First-principles data

formula; space group; case; method; remark; result
ordered W₀.₄Mo₀.₆; -; slab cut parallel to the (110) plane, ca. 9 Å thick, outermost molybdenum exchanged for cobalt; DFT-r2SCAN; -; "density of states within about 0.2 eV of the Fermi level 0.822 states/eV per atom; spin polarisation near the Fermi level -8.60 %; largest spin moment on one atom 1.872 μB"
AsNpS; P4/nmm, no. 129; (100) facet, film thickness 5.7 Å; PBEsol+SOC; doubtful: differences from other cells or methods may come from unequal k-meshes, smearings or other settings; "density of states within about 0.2 eV of the Fermi level 1.556 states/eV per atom; largest spin moment on one atom 3.195 μB; largest orbital moment on one atom, in size 3.359 μB"
B₄Co₄La; P4₂/n, no. 86; (001) facet, film thickness 5.6 Å; DFT-PBEsol; -; density of states within about 0.2 eV of the Fermi level 0.761 states/eV per atom
CuGe2As3; Imm2; (010) surface, 11.8 Å film; DFT (LDA); -; density of states within about 0.2 eV of the Fermi level 0.203 states/eV per atom
Nb3Al2; P4/mbm; -; HSE12s; -; density of states within about 0.2 eV of the Fermi level 0.308 states/eV per atom
Ca4Ag2InGa; R-3m; (11-20) surface, 5.2 Å film; DFT-r2SCAN; doubtful; density of states within about 0.2 eV of the Fermi level 0.599 states/eV per atom
BrCa₂FeO₃; P4/nmm, no. 129; 2D form, 1 layer thick; DFT (LDA); not the ground state; "density of states within about 0.2 eV of the Fermi level 0.330 states/eV per atom; spin polarisation near the Fermi level -73.94 %; largest spin moment on one atom 3.631 μB"
CN₃Ta₄; P6̄m2, no. 187; (112̄0) facet, film thickness 5.9 Å; DFT-r2SCAN; doubtful; density of states within about 0.2 eV of the Fermi level 0.500 states/eV per atom